First-principles data

Cs2NaZnF6 (Fm-3m) / OFR2 (remark: doubtful: the average over energy may be far from the value at the Fermi level itself, and can even change the other way) / density of states within about 0.2 eV of the Fermi level 0.906 states/eV per atom
ordered VSi0.75Ge0.25 (R3) / PBEsol / volume 13.2 Å³/atom
CsGeS2Te (P1), constrained to the CsSnTeS2 lattice / r2SCAN / calculated band gap 1.52 eV
HfS4Sn (P3m1) / r²SCAN+D3(BJ) / lowest optical phonon at the zone centre (negative if imaginary) 21.98 cm⁻¹
SSe4Sr6Te (C2/m) / SOGGA11 / calculated band gap 2.19 eV
titanium trialuminide (TiAl3) (Pm-3m), constrained to the TiRu3 lattice / r²SCAN-L / density of states within about 0.2 eV of the Fermi level 0.540 states/eV per atom / mean Fermi velocity 5.362 10⁵ m/s
ordered CaGe0.5Si0.5N2 (I-4) / HSE06 / calculated smallest direct gap 5.008 eV
ordered HgPbAs0.5PSb0.5 (C2) / PET-MAD-S 1.6 (machine-learned potential) / lowest optical phonon at the zone centre (negative if imaginary) 26.37 cm⁻¹
F3K3O3W (R3) / CHGNet 0.3.0 (machine-learned potential) / volume 18.2 Å³/atom
AlMg4NbO8 (F-43m) / TPSSh / calculated smallest direct gap 4.771 eV
ScAlWO6 (P-31c) / r²SCAN+D3(BJ) / volume 10.6 Å³/atom
Ga2Se2SrTe2 (Cccm), constrained to the BaGa2Se2Te2 lattice / HSE06 / calculated band gap 1.96 eV
Al2As2InP (I-4m2), uniaxial [110] strain of -1% / PBEsol / volume 23.6 Å³/atom
Cl3IMgRb2 (Immm) / r²SCAN+D3(BJ)-ATM / mean electron effective mass 0.40 m_e
MgGeP2O8 (C2/m), -1% uniaxial strain along [001] / r2SCAN / volume 10.4 Å³/atom
ordered Ge0.5Si2.5C (P3m1) / r2SCAN / lowest optical phonon at the zone centre (negative if imaginary) 83.24 cm⁻¹
NbRhZn (I4mm) / PET-OMat-S (machine-learned potential) / volume 15.5 Å³/atom
wurtzite boron nitride, under +3.38% shear between [1-100] and [11-20] / LDA / lowest optical phonon at the zone centre (negative if imaginary) 473.5 cm⁻¹ / mean electronic relative permittivity 4.581 / long-wavelength refractive index (mean over directions) 2.140; vs experiment: unstrained BN (zincblende, F-43m): electronic permittivity = 4.46 (300 K), refractive index = 2.117 (nominally at 540-590 nm)
BaBi (P-62m) / PBEsol / formation energy -0.89 eV/atom
CaScSeTe (R3m) / r2SCAN / density 4.742 g/cm³ / mean distance to the nearest neighbour 2.868 Å / lattice constant a 4.124 Å / lattice constant c 20.80 Å / mean distance from the Sc site to its 6 nearest neighbours 2.876 Å
ordered In0.8Ga0.2As0.4P0.6 (R3m) / PET-OMat-S (machine-learned potential) / elastic constant C44 26.58 GPa / Poisson's ratio (Hill average) 0.272 / Vickers hardness (empirical estimate) 4.484 GPa / longitudinal speed of sound in a polycrystal 4.434 km/s / transverse speed of sound in a polycrystal 2.481 km/s / elastic Debye temperature 275.6 K
GeLaZn3 (I4mm) / r2SCAN (remark: doubtful: it includes the strain energy of another functional's geometry) / formation energy -0.54 eV/atom
AuCs3K2Sb2 (R-3m), +2.4% biaxial strain in (0001), no Poisson relaxation / r2SCAN (remark: without LO-TO splitting) / highest zone-center phonon frequency 160 cm-1
Bi2AsSeS (C2/m) / r2SCAN / density 7.228 g/cm³ / mean distance to the nearest neighbour 2.605 Å / lattice constant a 11.07 Å / lattice constant b 4.126 Å / lattice constant c 13.16 Å / β of the conventional cell 112.7 °
CSi7 (Pmm2) / PBEsol / density 2.531 g/cm³ / mean distance to the nearest neighbour 2.129 Å / lattice constant a 3.621 Å / lattice constant b 7.343 Å / lattice constant c 5.148 Å / mean distance from the C site to its 4 nearest neighbours 1.990 Å
Al2I2SSe (P-1) / BEEF-vdW / formation energy -0.96 eV/atom
V4CN3 (P2/m), on the lattice of Nb4CN3 / HSE12 / density of states within about 0.2 eV of the Fermi level 0.281 states/eV per atom
Br6LiRu (R-3) / SevenNet-l3i5 (machine-learned potential) (remark: not the ground state) / lowest optical phonon at the zone centre (negative if imaginary) 33.58 cm⁻¹
Au3Pt2Sr (P6/mmm) / r2SCAN / volume 20.2 Å³/atom
Cl6MgRbSc (P312) / AM05 / calculated smallest direct gap 4.144 eV
AgNaS2Zn (P3m1) / BEEF-vdW / volume 21.1 Å³/atom
S2Sc3 (R-3m), uniaxial [0001] strain of +1.2% / HSE06 / calculated band gap 0.00 eV